fragmentation of adsorbed CH3N(CH)CH2 into CH3NCH2 and CH adspecies on Al-terminated Ni2Al3(10-11); optB88-vdW//rev-vdW-DF2 (remark: not checked against measurements); reaction energy at infinite separation of the adsorbed species: -1.46 eV
Si0.5Ge0.5(100)-(2×1) with its dimer atoms each bearing one F, etch step (*Si)GeF3 + F(g) → *Si• + GeF4(g) (F• breaking the last Ge-Si back bond, from the Ge side; once the site has reacted with 2 F2), at a site where one Ge atom starts bonded to F at 1.70, F at 1.75, F at 1.75, F at 2.28, Si at 2.37 Å, 1.22 nm² cell; r²SCAN+rVV10 (remark: not checked against measurements; one random arrangement of the alloy); ΔE_rxn (separated reactants → separated products): -2.61 eV
Mo(CH3NCH2)* → Mo* + CH3NCH2* step on silicon-terminated Mo5Si3(110); RPBE//rev-vdW-DF2 (remark: this method puts whole depositions too far uphill); reaction energy at infinite separation of the adsorbed species: 0.03 eV
amorphous phase of InGaZnO4, reaction Ga-O + H2O → Ga-OH + H-O of one molecule with one Ga-O bond, at one 2.13 Å bond picked for a low transition state, with the attacked Ga bonded to 5 O, and the leaving O to 2 Zn, 1 In and 1 Ga at angles of 93°, 121° and 129° to the bond; PBE0-D3(BJ) on r²SCAN+rVV10 geometries (remark: the same calculation in r2SCAN+rVV10 missed its lab check on reaction energies; a learned potential made the glass; other bonds change too; the search is unsure in glasses with a metal; the molecule falls apart with no barrier); energy of reaction from the separated gas molecule and glass, negative when energetically favored: -0.34 eV
the reaction SiH2CH3* → SiHCH3* + H* on Si-terminated ZrSi2(021) (axes c < a < b); RPBE//rev-vdW-DF2 (remark: not checked against measurements); reaction energy at infinite separation of the adsorbed species: -0.26 eV
bare wz-ZnO(10-10) slab, etch step *ZnCl + HCl(g) → *ZnCl-Cl + H (on 1 O), where Cl is shared with Zn (HCl splitting its H-Cl bond; once the site has reacted with 1 HCl), in-plane cell area of 1.34 nm²; r²SCAN+rVV10 (remark: not checked against measurements); ΔE_rxn from isolated reactants to product: -2.04 eV
surface reaction Si2H6* + Cl* ⟶ SiH3SiH2* + HCl* over Si-terminated CoSi2(111) with 9.0 nm⁻² of preadsorbed Cl, A = 1.12 nm²; rev-vdW-DF2 (remark: not checked against measurements; the surface itself rearranges; the layer rearranges into a higher form than its reference, and a lower one may exist; an adsorbed state may be short-lived; may include a further rebuilding of the surface); reaction energy at infinite separation of the adsorbed species: 0.74 eV
amorphous HfO2 surface bearing 6.7 OH per square nanometre, etch step *Hf + *OH + HF(g) + NH3(g) → *Hf-F + H2O(g) + NH3(g) (HF turning OH into H2O, with NH3 as the proton's relay), cell area 1.19 nm²; r²SCAN+rVV10 (remark: not checked against measurements; one patch of a glass that a learned potential made; the product is barely a minimum); ΔE from separated reactants to adsorbed products, prior to desorption: -1.63 eV
Ge(001)-(2×1):H surface, apart from the reacting sites, reaction I* + H* → HI(g) (recombinative desorption) at the two atoms of one dimer (Ge-I and Sn-H), surface supercell of 2.56 nm²; rev-vdW-DF2//r²SCAN+rVV10 (remark: not checked against measurements); reaction energy to the separated products: 1.65 eV; E_rxn, adsorbed final state, no desorption: 1.23 eV; energy required to desorb the gaseous product: 0.42 eV
conversion of surface-bound CH3CH2OH to surface-bound CH3CH2O and one H adatom on Rh(111) with acac preadsorbed at an areal density of 1.9 nm⁻², 1.57 nm² cell, acac: acetylacetonate; optB88-vdW//rev-vdW-DF2 (remark: not checked against measurements); reaction energy at infinite separation of the adsorbed species: 0.19 eV
Hf(CH3)* → Hf(CH2)* + H* on Si-terminated HfSi(210) (b < c < a); optB88-vdW//rev-vdW-DF2 (remark: this method puts whole depositions too far uphill); reaction energy at infinite separation of the adsorbed species: 0.51 eV
CH3CCHC(CH3)O* → CH3CCHCCH3* + O* step on the (101) face of Al/Cu-terminated θ-CuAl2; optB88-vdW//rev-vdW-DF2 (remark: not checked against measurements; the surface itself rearranges); reaction energy at infinite separation of the adsorbed species: -1.11 eV
SiCl2N(CH3)2* → N(CH3)2* + SiCl2* on the Sc/Si-terminated ScSi(010) surface (lattice parameters c < a < b); optB88-vdW//rev-vdW-DF2 (remark: not checked against measurements); reaction energy at infinite separation of the adsorbed species: -0.21 eV
the reaction Rh(Cp)* → Rh(cyclo[CCHCHCHCH])* + H* on Al/Rh-terminated RhAl(110) precovered with 4.9 AlCl per nm², 1.01 nm² cell; optB88-vdW//rev-vdW-DF2 (remark: this method puts whole depositions too far uphill; an adsorbed state may be short-lived); reaction energy at infinite separation of the adsorbed species: 1.02 eV
surface reaction CHCHCHCHCO_ads → CCHCHCHCO_ads + H_ads on single-crystal Pt(111); optB88-vdW//rev-vdW-DF2 (remark: not checked against measurements); reaction energy at infinite separation of the adsorbed species: 0.05 eV
the reaction Al(C2H5)I* → Al(C2H5)* + I* on Al-terminated D023-ZrAl3(110); r²SCAN+rVV10//rev-vdW-DF2 (remark: this method puts whole depositions too far uphill); reaction energy at infinite separation of the adsorbed species: -0.21 eV